## NbPdGe (P-62m), Pd$_{\mathrm{Ge}}^{×}$ center (next to 6 Nb and 3 Pd), 27-atom cell, from the pure elements
GGA-PBEsol results
energy of formation: 1.38 eV

## Mg$_{3}$Ag$_{2}$Ga$_{4}$Al$_{2}$ (0001) surface (P-3m1), 12.2 Å film
DFT-LDA results
density of electronic states g(E) within roughly 0.2 eV on either side of the Fermi level: 0.328 states/eV per atom

## Lu$_{2}$PbCl$_{2}$ (R-3m), sheet, 2 layers
DFT-LDA results
density of electronic states g(E) within roughly 0.2 eV on either side of the Fermi level: 0.209 states/eV per atom

## Ta$_{5}$Mo$_{4}$Pt (110) surface (P4/mmm), 4.6 Å film
r²SCAN results
WF: 4.56 eV

## Hf$_{6}$In$_{2}$S (111) surface (Fm-3m), 5.3 Å film
HSE results
theoretical band-gap energy: 0.00 eV

## TiFe$_{2}$Si (110) surface (Fm-3m), 8.0 Å film
PET-OMat-S (machine-learned potential) results
γ$_{surf}$: 2.59 J/m2

## ordered AgGaSe$_{1.5}$Te$_{0.5}$ (C2), P$_{\mathrm{Se}}$ center (site 1 of 2), 1 in 12
r²SCAN results
substitution energy: 1.44 eV

## NbZnGa (P4/nmm)
PET-OMAD-S (machine-learned potential) results
remark: without LO-TO splitting
highest Γ-point phonon frequency: 246 cm-1